First-principles data

## Au3In (Pmmn), (100) surface, 7.1 Å film
DFT-PBEsol results
specific surface energy: 0.84 J/m^2

## Pd3Ag (#139), (100) surface plane, 7.8 Å film
DFT-r2SCAN results
specific surface energy: 1.55 J/m^2

## NbW3C4 (#44), (100) surface plane, 5.9 Å film
PET-OMat-S (machine-learned potential) results
specific surface energy: 3.29 J/m^2

## CoPdGeSi (P21), (100) surface, 9.4 Å film
DFT-PBEsol results
specific surface energy: 1.04 J/m^2

## YInN2 (#123), (110) surface plane, 7.2 Å film
DFT-PBEsol results
specific surface energy: 0.95 J/m^2

## VWMoSi6 (#42), (100) surface plane, 9.1 Å film
r2SCAN+SOC results
remark: doubtful: it includes the strain energy of another functional's geometry
specific surface energy: 2.28 J/m^2

## CaGaGeH (P3m1), (11-20) surface, 8.3 Å film
PET-OMat-S (machine-learned potential) results
specific surface energy: 0.71 J/m^2

## ReCoP (#62), (010) surface plane, 7.6 Å film
MACE-MPA-0 (machine-learned potential) results
specific surface energy: 2.39 J/m^2

## BeZnSe2 (P3m1), (11-20) surface, 5.8 Å film
RPBE results
remark: doubtful: it includes the strain energy of another functional's geometry
specific surface energy: 0.30 J/m^2

## PtSeTe (#156), (11-20) surface plane, 3.9 Å film
PW91 results
remark: doubtful: it includes the strain energy of another functional's geometry
specific surface energy: 0.69 J/m^2

## zircon-type LuVO4 (I41/amd), (110) surface, 10.0 Å film
r2SCAN+rVV10 results
specific surface energy: 1.14 J/m^2

## scandium tantalate (#12), (001) surface plane, 13.0 Å film
DFT-PBEsol results
specific surface energy: 0.72 J/m^2

## Fe2CoNi (P4/mmm), (110) surface, 8.1 Å film
DFT-PBE results
specific surface energy: 2.25 J/m^2

## zinc-blende MgSe (F-43m), (110) surface, 8.4 Å film
rSCAN results
specific surface energy: 0.52 J/m^2

## TiNiSi2 (#31), (100) surface plane, 5.7 Å film
PET-OMat-S (machine-learned potential) results
specific surface energy: 1.40 J/m^2

## FeB-type titanium monosilicide, (010) surface plane, 7.2 Å film
DFT (LDA) results
remark: doubtful: it includes the strain energy of another functional's geometry
specific surface energy: 2.29 J/m^2

## GaAl2P3 (P3m1), (11-20) surface, 7.7 Å film
MS2 results
remark: doubtful: it includes the strain energy of another functional's geometry
specific surface energy: 1.00 J/m^2

## tungsten, (311) surface plane, 6.7 Å film
revPBE results
remark: doubtful: it includes the strain energy of another functional's geometry
specific surface energy: 3.93 J/m^2
observed: W (Im-3m): mean surface energy 3 J/m²

## MgZn4SSe4 (#160), (11-20) surface plane, 8.0 Å film
vdW-DF-C09 results
remark: doubtful: it includes the strain energy of another functional's geometry
specific surface energy: 0.59 J/m^2

## Li4NiPdAs4 (#12), (100) surface plane, 12.6 Å film
PW91 results
remark: doubtful: it includes the strain energy of another functional's geometry
specific surface energy: 0.28 J/m^2

## TaNbCP (P-6m2), (11-20) surface, 8.1 Å film
DFT (LDA) results
remark: doubtful: it includes the strain energy of another functional's geometry
specific surface energy: 0.48 J/m^2

## Sr4In2PN (#38), (010) surface plane, 9.8 Å film
DFT-PBE results
specific surface energy: 0.54 J/m^2

## Zn2CdS3 (#36), (100) surface plane, 11.9 Å film
DFT-PBE results
specific surface energy: 0.34 J/m^2

## O2-LiCoO2 (P63mc), (11-20) surface, 7.0 Å film
PBE+U results
remark: doubtful: it includes the strain energy of another functional's geometry
specific surface energy: 2.46 J/m^2

## Mg2HgZn2Te5 (R3m), (11-20) surface, 9.1 Å film
PET-OMat-S (machine-learned potential) results
specific surface energy: 0.21 J/m^2

## Ni2GaSb (#31), (100) surface plane, 7.3 Å film
PET-OMat-S (machine-learned potential) results
specific surface energy: 1.00 J/m^2

## α-quartz GeO2 (P3221), (0001) surface, 7.6 Å film
MACE-MPA-0+D3(BJ) (machine-learned potential) results
specific surface energy: 1.11 J/m^2

## NiAs-type chromium monotelluride (#194), (10-10) surface plane, 10.5 Å film
CHGNet 0.3.0 (machine-learned potential) results
specific surface energy: 0.16 J/m^2

## CaYAsS (P4/mmm), (110) surface, 8.5 Å film
DFT-PBEsol results
specific surface energy: 0.66 J/m^2

## SrMgSe2 (#123), (110) surface plane, 11.8 Å film
DFT-PBEsol results
specific surface energy: 0.24 J/m^2

## ZnPbNP (#156), (11-20) surface plane, 7.5 Å film
rVV10 results
remark: doubtful: it includes the strain energy of another functional's geometry
specific surface energy: 0.71 J/m^2

## NaBi (P4/mmm), (110) surface, 4.8 Å film
MACE-MPA-0 (machine-learned potential) results
specific surface energy: 0.24 J/m^2